Computed values

compound; space group; method; remark; result
GaN8ScY6; C2/m; GGA-PBEsol; -; energy of formation -1.63 eV/atom
GeSi; P6_3/mmc; PET-MAD-S 1.6 (machine-learned potential); -; "shear modulus (Hill average) 32.68 GPa; Young's modulus (Hill average) 86.80 GPa; energy relative to the P3m1 structure 485.0 meV/atom; Poisson's ratio (Hill average) 0.328; longitudinal speed of sound in a polycrystal 5.205 km/s; transverse speed of sound in a polycrystal 2.633 km/s"
Al2GaInN4; P-42m; GGA-PBEsol; -; energy of formation -0.86 eV/atom
NiTi; P4/mmm; GGA-PBEsol; without LO-TO splitting; top optical phonon 215 cm-1